DFT results

RaNiO3 (P63/mmc, hexagonal)
functional: r²SCAN+U
magnetic moment per atom: 0.00 μB/atom

Ca2(CO3)I2 (P321)
functional: r2SCAN
magnetic moment per atom: 0.00 μB/atom

Cr2Ti2CN3 (R-3m, rhombohedral)
functional: r2SCAN
magnetic moment per atom: 0.00 μB/atom

NaTlSe (P4/nmm)
functional: r2SCAN
magnetic moment per atom: 0.00 μB/atom

α-CsPbI3
functional: r2SCAN
magnetic moment per atom: 0.00 μB/atom

KGaGe2O6 (C2221, orthorhombic)
functional: r2SCAN
magnetic moment per atom: 0.00 μB/atom

Ba2CdSe3 (Pnma, orthorhombic)
functional: r2SCAN
magnetic moment per atom: 0.00 μB/atom

K2MgIn6 (P-3m1)
functional: r2SCAN
magnetic moment per atom: 0.00 μB/atom

ThBiAs (I4/mmm)
functional: r²SCAN+rVV10
magnetic moment per atom: 0.00 μB/atom

BaGaH5 (R32, rhombohedral)
functional: PBE
magnetic moment per atom: 0.00 μB/atom

Cu3Sn (Pnma, orthorhombic)
functional: r2SCAN
magnetic moment per atom: 0.00 μB/atom

Ti3Ni16Ru4P6 (R3m, rhombohedral)
functional: r2SCAN
magnetic moment per atom: 0.00 μB/atom